DFT results

At the r2SCAN+rVV10 level, tetragonal C12H16AgBF4N4O2 (space group P-4, tetragonal) shows a Bader partial charge averaged over Ag sites of 0.75 e, a Bader partial charge averaged over B sites of 2.52 e, a Bader partial charge averaged over C sites of 0.55 e, a Bader partial charge averaged over O sites of -1.13 e, a Bader partial charge averaged over N sites of -1.36 e and a Bader partial charge averaged over H sites of 0.09 e.
At the r2SCAN level, monoclinic Li3TmSc2Se6 (space group C2/m, monoclinic) shows a NN Sc–Se separation of 2.72 Å, a NN Li–Se separation of 2.74 Å and a NN Tm–Se separation of 2.79 Å.
According to r2SCAN, 121Sb Mössbauer spectroscopy of trigonal Ni2RhSb6 (space group P-31m, trigonal) has a δIS (Sb, rel. to InSb) of -0.70 mm/s, a nuclear quadrupole coupling constant of antimony of -7.93 mm/s, a principal component of the electric field gradient at the antimony site of 18.1 ×10²¹ V/m² and a η of the EFG at Sb of 0.17.
According to r2SCAN+U, tetragonal MgMn(SeO4)2 (space group I-4m2, tetragonal) has a shear modulus G of 38.6 GPa, a modulus of elasticity in tension of 102 GPa, a Poisson ratio of 0.32, a ρ of 4.27 g/cc, a modulus of hydrostatic compression of 86.7 GPa and a universal anisotropic index of 0.90.
According to r2SCAN, orthorhombic La4NiPt3 (space group Pmm2, orthorhombic) has an E_f of -1.01 eV per atom.
According to r2SCAN, tetragonal TaWMo2 (space group P4/mmm, tetragonal) has a shear modulus G of 122 GPa, a modulus of elasticity in tension of 317 GPa, a Poisson ratio of 0.30, a ρ of 14.3 g/cc, a modulus of hydrostatic compression of 269 GPa and a universal anisotropic index of 0.21.
At the r2SCAN level, HoTiSi (space group P4/nmm) shows a shear modulus G of 60.7 GPa, a modulus of elasticity in tension of 151 GPa, a Poisson ratio of 0.24, a ρ of 6.57 g/cc, a modulus of hydrostatic compression of 96.8 GPa and a universal anisotropic index of 0.78.
At the r2SCAN level, Ti5O (space group C2/c) shows a volume per atom of 14.9 A^3/atom.